| formula | symmetry | system | theory | remark | result |
|---|---|---|---|---|---|
| reaction Ru(dmbd)(CO)3* → Ru(dmbd)(CO)2* + CO* on Ru(0001) precovered with 7.5 CO per nm² | - | 1.59 nm² cell, dmbd: 2,3-dimethylbutadiene | harmonic transition-state theory on optB88-vdW//rev-vdW-DF2 | the same calculation in rev-vdW-DF2 missed its lab check on clean surfaces' barriers; may be too fast, as any rise to the separated fragments isn't counted | log10 of the forward rate constant in s⁻¹ at 200 °C 11.5; log10 of the forward rate constant in s⁻¹ at 300 °C 11.8; log10 of the forward rate constant in s⁻¹ at 400 °C 12.0; decadic logarithm of the reactive sticking coefficient at 300 °C in the absence of blocking by the layer 0.0 |
| TiSi2 | Cmcm | Hf migration by the vacancy mechanism, on Ti's site, paired with a vacancy of Ti, axes a < c < b | r²SCAN | not checked against measurements; activation energies built on it missed their lab check | migration energy along [001] 5.66 eV; upper estimate of the hopping barrier for two-dimensional migration within the (010) plane 6.28 eV; E_saddle,max (solute hops) − E_min (solute–vacancy pair) 5.66 eV |